Simulation summary

According to LAK ΔSCF on r²SCAN geometries, a Zn atom (neighbours O at 1.92, 1.97, 2.20 and 2.48 Å; H at 1.66 Å; nearest metal Zn at 2.75 Å; 1.66 Å from the defect) at an O vacancy holding one H (charge +1; as H on metal; the missing O was bonded to 5 Zn; nearest metals Zn at 1.9 Å, Zn at 2.0 Å, Zn at 2.1 Å, Zn at 2.4 Å and Zn at 2.5 Å) in amorphous In-Zn oxide (In:Zn = 1:2) (remark: not checked against measurements; a learned potential made the glass; without the cell's charged background, about 0.2 eV higher per unit of positive charge) has a core-electron binding energy shift ΔCEBE of Zn 2p from the Zn mean in the defect-free film of 0.26 eV. At the HSE06 ΔSCF on r²SCAN geometries level, a Zn atom (neighbours O at 1.88, 1.89 and 1.92 Å; nearest metal Ga at 3.04 Å; 2.85 Å from the defect) at an O vacancy (charge +2; the missing O was bonded to 1 In and 3 Zn; nearest metals Zn at 2.0 Å, Zn at 2.5 Å, In at 2.5 Å, Zn at 2.9 Å and Zn at 3.2 Å) in amorphous InGaZnO4 of low density (4.75 g/cm³) (remark: not checked against measurements; a learned potential made the glass; without the cell's charged background, about 0.2 eV higher per unit of positive charge) shows a core-electron binding energy shift ΔCEBE of Zn 2p from the Zn mean in the defect-free film of 0.78 eV. According to HSE06 ΔSCF on r²SCAN geometries, a Zn atom (neighbours O at 1.87, 1.89 and 1.90 Å; nearest metal Zn at 2.78 Å; 2.33 Å from the defect) at an O vacancy (charge +2; the missing O was bonded to 1 In, 1 Ga and 2 Zn; nearest metals Ga at 1.9 Å, Zn at 2.3 Å, Zn at 2.3 Å, In at 2.8 Å and Zn at 3.4 Å) in amorphous mixed oxide of indium, gallium and zinc in the atomic proportions 1:3:2 (remark: not checked against measurements; a learned potential made the glass; without the cell's charged background, about 0.2 eV higher per unit of positive charge) has a core-electron binding energy shift ΔCEBE of Zn 2p from the Zn mean in the defect-free film of 0.70 eV. According to LAK ΔSCF on r²SCAN geometries, a Zn atom (with a share of the trapped electrons; neighbours O at 2.05, 2.11, 2.11 and 2.33 Å; nearest metal Ga at 2.41 Å; 5.27 Å from the defect) at interstitial H (charge -1; as a hydroxyl; nearest metals Ga at 2.3 Å, In at 2.6 Å, In at 2.8 Å, In at 2.8 Å and Ga at 3.0 Å) in amorphous mixed oxide of indium, gallium and zinc in the atomic proportions 3:1:2 (remark: not checked against measurements; a learned potential made the glass; it may ionize in a larger cell; metals trap two of the electrons, and in HSE06 such forms are almost never as stable as charge +1; without the cell's charged background, about 0.2 eV higher per unit of positive charge) has a core-electron binding energy shift ΔCEBE of Zn 2p from the Zn mean in the defect-free film of -0.45 eV. At the HSE06 ΔSCF on r²SCAN geometries level, a metal with a share of the trapped electrons at an O vacancy (charge 0) in amorphous mixed oxide of indium, gallium and zinc in the atomic proportions 2:1:2 (remark: not checked against measurements; a learned potential made the glass; some sites may ionize in a larger cell; some sites include a lasting rearrangement of the glass) shows an average Zn 2p chemical shift at 12 zinc sites from the mean zinc binding energy in the defect-free film of 0.05 eV, a lowest shift in Zn 2p core-electron binding energy (ΔCEBE) among 12 zinc sites, measured from the zinc mean in the defect-free film of -0.31 eV, a Zn 2p core-level shift (CLS) from the mean Zn 2p BE of the defect-free film, maximum across the 12 sites that are Zn of 0.52 eV and a site-to-site variation (1σ) in the Zn 2p core-level shift across the 12 sites where the atom in question is Zn of 0.27 eV. According to r²SCAN ΔSCF, a Zn atom (with a share of the trapped electrons; neighbours O at 1.94 and 2.10 Å; H at 1.89 Å; nearest metal Zn at 2.47 Å; 1.53 Å from the defect) at an O vacancy holding one H (charge -1; as H on metal; the missing O was bonded to 1 In and 3 Zn; nearest metals Zn at 1.5 Å, Zn at 1.9 Å, In at 2.2 Å, Zn at 2.7 Å and Zn at 2.9 Å) in amorphous In-Zn-O with In:Zn = 1:3 (remark: not checked against measurements; a learned potential made the glass; it may ionize in a larger cell; metals trap two of the electrons, and in HSE06 such forms are almost never as stable as charge +1; without the cell's charged background, about 0.2 eV higher per unit of positive charge) has a core-electron binding energy shift ΔCEBE of Zn 2p from the Zn mean in the defect-free film of 0.21 eV. At the LAK ΔSCF on r²SCAN geometries level, a Zn atom (neighbours O at 1.93, 1.95, 1.97 and 2.06 Å; nearest metal Zn at 2.98 Å; 2.24 Å from the defect) at an O vacancy (charge +2; the missing O was bonded to 1 Ga and 3 Zn; nearest metals Ga at 1.8 Å, Zn at 2.2 Å, Zn at 2.3 Å, Zn at 2.3 Å and Zn at 3.1 Å) in amorphous Ga-Zn oxide (Ga:Zn = 1:2) (remark: not checked against measurements; a learned potential made the glass; without the cell's charged background, about 0.2 eV higher per unit of positive charge) shows a core-electron binding energy shift ΔCEBE of Zn 2p from the Zn mean in the defect-free film of 0.54 eV. According to HSE06 ΔSCF on r²SCAN geometries, a Zn atom (with a share of the trapped electrons; neighbours O at 2.00, 2.01 and 2.13 Å; nearest metal Ga at 2.45 Å; 1.63 Å from the defect) at an O vacancy (charge 0; the missing O was bonded to 2 In, 1 Ga and 1 Zn; nearest metals Zn at 1.6 Å, Ga at 1.7 Å, In at 2.4 Å, In at 2.6 Å and In at 3.5 Å) in amorphous mixed oxide of indium, gallium and zinc in the atomic proportions 2:3:1 (remark: not checked against measurements; a learned potential made the glass) has a core-electron binding energy shift ΔCEBE of Zn 2p from the Zn mean in the defect-free film of 0.14 eV. At the r²SCAN ΔSCF level, a Zn atom (neighbours O at 2.03, 2.06, 2.09, 2.12 and 2.22 Å; nearest metal In at 3.07 Å) in amorphous mixed oxide of indium, gallium and zinc in the atomic proportions 3:1:1 (quenched structure 6, no defects) (remark: not checked against measurements; a learned potential made the glass) shows a core-electron binding energy shift ΔCEBE of Zn 2p from the Zn mean in the defect-free film of 0.16 eV. According to r²SCAN ΔSCF, a Zn atom (with a share of the trapped electrons; neighbours O at 1.93, 2.13 and 2.21 Å; nearest metal Ga at 2.39 Å; 1.84 Å from the defect) at an O vacancy (charge 0; the missing O was bonded to 2 Ga and 1 Zn; nearest metals Ga at 1.4 Å, Zn at 1.8 Å, Ga at 2.0 Å, Zn at 3.1 Å and Zn at 3.2 Å) in amorphous Ga-Zn-O with Ga:Zn = 1:1 (remark: not checked against measurements; a learned potential made the glass) has a core-electron binding energy shift ΔCEBE of Zn 2p from the Zn mean in the defect-free film of 0.06 eV. At the r²SCAN ΔSCF on HSE06 geometries level, a Zn atom (bonded to 4 O at 1.92 to 2.19 Å; 3.3 Å from the defect's centre; 6.2 Å into the amorphous InGaZnO4 from the interface) at an O vacancy with added 2 H (charge +4; 6.0 Å into the amorphous InGaZnO4 from the interface) in a stack of amorphous SiO₂ film on amorphous InGaZnO₄ (remark: atoms' shifts narrowly missed their lab check; one small model of the interface; includes a wider rearrangement of the stack; an unsure alignment; the passivant doesn't stay bonded at the defect) shows an EB(Zn 2p, with defect) − EB(Zn 2p, same atom without defect) of 1.09 eV. At the r²SCAN ΔSCF level, a Zn atom (with a share of the trapped electrons; neighbours O at 1.95, 1.99 and 2.05 Å; nearest metal In at 2.54 Å; 4.71 Å from the defect) at interstitial H (charge -1; as a hydroxyl; nearest metals Zn at 2.3 Å, In at 2.6 Å, Ga at 2.8 Å, In at 2.9 Å and Zn at 3.0 Å) in amorphous mixed oxide of indium, gallium and zinc in the atomic proportions 5:1:3 (remark: not checked against measurements; a learned potential made the glass; it may ionize in a larger cell; metals trap two of the electrons, and in HSE06 such forms are almost never as stable as charge +1; without the cell's charged background, about 0.2 eV higher per unit of positive charge) shows a core-electron binding energy shift ΔCEBE of Zn 2p from the Zn mean in the defect-free film of -0.07 eV. According to HSE06 ΔSCF on r²SCAN geometries, a Zn atom (neighbours O at 1.86, 2.07 and 2.14 Å; H at 1.61 Å; nearest metal Ga at 2.77 Å; 1.61 Å from the defect) at interstitial H (charge -1; as H on metal; nearest metals Zn at 1.6 Å, Zn at 1.8 Å, Zn at 3.1 Å, Zn at 3.2 Å and Ga at 3.3 Å) in amorphous Ga-Zn-O with Ga:Zn = 1:5 (remark: not checked against measurements; a learned potential made the glass; usually not the lowest form at this charge; without the cell's charged background, about 0.2 eV higher per unit of positive charge) has a core-electron binding energy shift ΔCEBE of Zn 2p from the Zn mean in the defect-free film of -0.12 eV. According to PBEsol ΔSCF on HSE06 geometries, a Zn atom (bonded to 3 O at 1.86 to 1.91 Å; 2.9 Å from the defect's centre; 5.9 Å into the amorphous InGaZn4O7 from the interface) at an O vacancy (charge +2; 5.5 Å into the amorphous InGaZn4O7 from the interface) in a stack of amorphous HfO₂ film on amorphous InGaZn₄O₇ (remark: atoms' shifts narrowly missed their lab check; one small model of the interface; includes a wider rearrangement of the stack) has an EB(Zn 2p, with defect) − EB(Zn 2p, same atom without defect) of 1.18 eV, an initial-state part of the defect-induced Zn 2p BE shift (same atom, with vs. without the defect) of 1.30 eV and a final-state (screening) contribution to the Zn 2p binding energy shift relative to the same atom in the defect-free structure of -0.12 eV. At the r²SCAN ΔSCF level, a nearest-neighbor Cu_Zn–Liᵢ pair in wurtzite ZnO (charge 0, atom: Zn with 4 O at 1.93 to 2.06 Å and 1 Cu at 2.42 Å, 2.4 Å from the defect) (remark: such values missed their lab check, which had only other elements) shows a Zn 2p core-level shift (CLS) referenced to the ideal bulk crystal of 0.18 eV, an initial-state component of the zinc 2p XPS chemical shift, referenced to the defect-free host of 0.35 eV and a core-hole screening component of the zinc 2p XPS chemical shift vs. the defect-free crystal of -0.17 eV. At the HSE06 ΔSCF level, a Zn atom (bonded to 4 O at 1.97 to 2.03 Å; 1.9 Å from the defect's centre; 4.1 Å into the amorphous InGaZnO4 from the interface) at an O vacancy (charge +2; 3.9 Å into the amorphous InGaZnO4 from the interface) in a stack of amorphous Al2O3 on amorphous InGaZnO4 (remark: atoms' shifts narrowly missed their lab check; one small model of the interface; includes a wider rearrangement of the stack; an unsure alignment) shows an EB(Zn 2p, with defect) − EB(Zn 2p, same atom without defect) of 0.15 eV.